compound; space group; system; theory; remark; result
Mn2IrAl(110) surface; F-43m; 4.1-Å-thick slab; PBEsol+SOC; -; "average DOS within approximately ±0.2 eV of the Fermi level 0.653 states/eV per atom; largest atomic spin magnetic moment 3.854 μB; maximum absolute local orbital moment 0.031 μB"
Mg4Ir2GeSi; P-6m2; Ge-site Ga (Ga_Ge), 1-in-4 replacement; optPBE-vdW; -; substitution energy 0.07 eV
Na3Ag2AuC6; C2/m; -; r2SCAN+rVV10; -; "hole eff. mass (directional harmonic avg.) 0.843 m₀; E_mix (ref. NaAgC2 and NaAuC2, both P4/mmm) -2.413 meV atom⁻¹"
Ta2MoGa; P4/mmm; -; DFT-PBEsol; -; E_form -0.18 eV atom⁻¹
YZnIn2; P4/mmm; Y-site La (La_Y), 1-in-8 replacement; DFT-PBEsol; -; substitution energy 0.28 eV
VMo2(001) surface; C2/m; 13.1-Å-thick slab; DFT (LDA); -; average DOS within approximately ±0.2 eV of the Fermi level 0.714 states/eV per atom
NaAgF2; P63/mmc; K substituting for Na, 1 in 8; DFT (r2SCAN); -; "unit-cell edge length a 3.273 Å; c lattice constant 11.70 Å; mean dopant–neighbour distance over the 6 closest atoms 2.462 Å; volume change per atom 3.346 %"
Zn2Cr3AlSe8; R-3m; -; hybrid DFT (HSE06); -; E_form -0.92 eV atom⁻¹
Ba5Pt2In; Fmmm; -; rMS-RPBEl; -; average DOS within approximately ±0.4 eV of the Fermi level 0.753 states/eV per atom
AlB2-type CrB2(10-11) surface; -; 9.6-Å-thick slab; DFT-PBEsol; -; "average distance from each atom to its closest neighbor 1.838 Å; film thickness (nucleus to nucleus) 8.254 Å; shortest nearest-neighbor distance 1.647 Å"
In2TaNbN4; P-6m2; neutral vacant In site (Va_In), 32 atoms/cell; DFT-PBEsol; -; average DOS within approximately ±0.4 eV of the Fermi level 0.303 states/eV per atom
Ga2TeS; Cm; neutral vacant Ga site (Va_Ga) (site 1 of 6), 36-atom supercell, referenced to the pure elements; MS2; doubtful: it includes the strain energy of another functional's geometry; formation energy E_f 2.59 eV